Calculated properties

aqueous conversion of [Hf(C7H5O2)(OH)3(H2O)2] (pentagonal bipyramidal, singlet, ligand bound by 2 carboxyl O) to [Hf(C7H5O2)(OH)3(H2O)] (octahedral, singlet, ligand bound by 2 carboxyl O), balanced by liquid water; ligand, in any protonation state: benzoate by ωB97M-V/SMD//B3LYP-D4 with 12 explicit outer waters and a learned potential's vibrations (remark: not checked against measurements; unsure by about 10 kJ/mol) -> standard ΔG at 25 °C 26.0 kJ mol⁻¹
the aqueous conversion of [Sn(C3H2O4)2(H2O)2] (octahedral, singlet, ligand bound by 4 carboxyl O) to [Sn(C3H2O4)(C3H3O4)(OH)(H2O)2] (octahedral, singlet, ligand bound by 3 carboxyl O, protonated at carboxyl O), balanced by liquid water; ligand, in any protonation state: malonate by ωB97M-V/SMD//B3LYP-D4 with no outer waters (remark: not checked against measurements) -> standard ΔG at 25 °C 9.6 kJ mol⁻¹
aqueous conversion of [Ba(C2H7O7P2)(H2O)6]⁺ (dodecahedral, singlet, ligand bound by 2 phosphoryl O, protonated at alcohol O and phosphoryl O ×3) to [Ba(C2H7O7P2)(H2O)7]⁺ (capped square antiprismatic, singlet, ligand bound by 1 alcohol OH and 1 phosphoryl O, protonated at coordinated alcohol O and phosphoryl O ×3), balanced by liquid water; ligand, in any protonation state: 1-hydroxyethane-1,1-diphosphonate by r2SCAN-D4/SMD//B3LYP-D4 with no outer waters (remark: not checked against measurements) -> standard ΔG at 25 °C 20.5 kJ mol⁻¹
aqueous conversion of [AsO(C2O4)(OH)]²⁻ (distorted seesaw, singlet, ligand bound by 2 carboxyl O) to [AsO(C2O4)(OH)]²⁻ (trigonal pyramidal, singlet, ligand bound by 1 carboxyl O), ligand, in any protonation state: oxalate by ωB97M-V/SMD//B3LYP-D4 with no outer waters (remark: not checked against measurements) -> standard ΔG at 25 °C 4.4 kJ mol⁻¹
aqueous conversion of [TiO(C9H7NO)(H2O)4]²⁺ (distorted octahedral, singlet, ligand bound by 1 phenolic O, protonated at ring N) to [TiO(C9H7NO)(H2O)3]²⁺ (trigonal bipyramidal, singlet, ligand bound by 1 phenolic O, protonated at ring N), balanced by liquid water; ligand, in any protonation state: 8-hydroxyquinolinate by r2SCAN-D4/SMD//B3LYP-D4 with no outer waters (remark: not checked against measurements) -> standard ΔG at 25 °C 6.1 kJ mol⁻¹
aqueous conversion of [Ba(C10H12N2O8)(H2O)2]²⁻ (roughly dodecahedral, singlet, ligand bound by 2 amine N and 4 carboxyl O) to [Ba(C10H12N2O8)]²⁻ (pentagonal pyramidal, singlet, ligand bound by 2 amine N and 4 carboxyl O), balanced by liquid water; ligand, in any protonation state: ethylenediaminetetraacetate by LC-ωPBE-D3(BJ)/SMD//B3LYP-D4 with no outer waters (remark: not checked against measurements) -> standard ΔG at 25 °C -2.0 kJ mol⁻¹
the aqueous conversion of [WO(C7H4O3)(OH)2(H2O)] (distorted octahedral, singlet, ligand bound by 1 carboxyl O and 1 phenolic O) to [WO2(C7H5O3)(OH)(H2O)] (octahedral, singlet, ligand bound by 1 carboxyl O and 1 phenolic O, protonated at carboxyl O), balanced by liquid water; ligand, in any protonation state: salicylate by PBE0-D3(BJ)/SMD//B3LYP-D4 with no outer waters (remark: not checked against measurements) -> standard ΔG at 25 °C -6.6 kJ mol⁻¹
aqueous conversion of [BiBr(H2O)7]²⁺ (dodecahedral, singlet) to [BiBr(H2O)5]²⁺ (pentagonal pyramidal, singlet), balanced by liquid water by LC-ωPBE-D3(BJ)/SMD//B3LYP-D4 with no outer waters (remark: not checked against measurements) -> standard ΔG at 25 °C 3.3 kJ mol⁻¹
the aqueous conversion of [ReO2(C6H6O7)(OH)(H2O)] (distorted octahedral, singlet, ligand bound by 1 alcohol O and 1 carboxyl O, protonated at carboxyl O ×2) to [ReO2(C6H6O7)(OH)] (octahedral, singlet, ligand bound by 1 alcohol O and 2 carboxyl O, protonated at carboxyl O ×2), balanced by liquid water; ligand, in any protonation state: citrate by ωB97M-V/SMD//B3LYP-D4 with no outer waters (remark: not checked against measurements) -> standard ΔG at 25 °C -13.3 kJ mol⁻¹
aqueous conversion of [Zr(C2H4NO2)(C2H5NO2)(OH)(H2O)3]²⁺ (pentagonal bipyramidal, singlet, ligand bound by 1 amine N and 2 carboxyl O, protonated at amine N) to [Zr(C2H5NO2)2(OH)2(H2O)2]²⁺ (pentagonal bipyramidal, singlet, ligand bound by 3 carboxyl O, protonated at amine N ×2), balanced by liquid water; ligand, in any protonation state: glycinate by r2SCAN-D4/SMD//B3LYP-D4 with no outer waters (remark: not checked against measurements) -> standard ΔG at 25 °C -7.3 kJ mol⁻¹
aqueous conversion of [Ti(C10H14N2O8)(H2O)2]²⁺ (dodecahedral, singlet, ligand bound by 2 amine N and 4 carboxyl O, protonated at carboxyl O ×2) to [TiO(C10H16N2O8)]²⁺ (capped trigonal prismatic, singlet, ligand bound by 2 amine N and 4 carboxyl O, protonated at carboxyl O ×4), balanced by liquid water; ligand, in any protonation state: ethylenediaminetetraacetate by ωB97M-V/SMD//B3LYP-D4 with no outer waters (remark: not checked against measurements) -> standard ΔG at 25 °C 2.9 kJ mol⁻¹
aqueous conversion of [Co(C4H5NO4)(H2O)3] (octahedral, quartet, ligand bound by 1 amine N and 2 carboxyl O) to [Co(C4H5NO4)(H2O)2] (square pyramidal, quartet, ligand bound by 1 amine N and 2 carboxyl O), balanced by liquid water; ligand, in any protonation state: L-aspartate by PBE0-D3(BJ)/SMD//B3LYP-D4 with no outer waters (remark: not checked against measurements) -> standard ΔG at 25 °C 14.6 kJ mol⁻¹